{"compound": "ordered Hg₀.₆Zn₀.₄Se", "space_group": "Cm, no. 8", "method": "M06-HF", "calculated smallest direct gap [eV]": 5.501}
{"compound": "Ag₇Ga₃", "space_group": "C2/m, no. 12", "method": "r²SCAN", "avg. NN distance at the Ga site (12 neighbors) [Å]": 2.878}
{"compound": "Ca₂AuP", "space_group": "R3m, no. 160", "method": "WC", "remark": "without LO-TO splitting", "highest-frequency Γ mode without LO–TO splitting [cm⁻¹]": 271}
{"compound": "Be8CoIrAl2", "space_group": "P-4m2", "system": "at 1.5 GPa", "method": "r²SCAN", "onset energy of strong light absorption (abs. coeff. 10/μm) [eV]": 1.094, "reflectivity at 589 nm [%]": 48.18, "refractive index at 589 nm": 4.758, "absorption index k at 589 nm": 1.891, "refractive index at 193 nm": 2.083, "absorption index k at 193 nm": 2.600}